Calculated properties

crystal  symmetry  theory  Re(ε) at 633 nm  imaginary relative permittivity (2nk) at 633 nm
PtIn5  I4/mcm  DFT (r2SCAN)  -21  41
YScPd4Ga2  P-6m2, No. 187  DFT (r2SCAN)  -3.3  9.1
ZrIr2  I4_1/amd, No. 141  DFT (r2SCAN)  10  31
LaAgAl3  I4mm, No. 107  DFT (r2SCAN)  -3.6  27
Ta3Nb3Ir2  Pmm2  DFT (r2SCAN)  0.68  39
Li2Mg2PdCuSn2  P-4m2  DFT (r2SCAN)  17  6.1
SrSnN  P4/nmm, No. 129  DFT (r2SCAN)  0.69  2.4
Y4MgRuCu2  R-3m  DFT (r2SCAN)  -0.49  16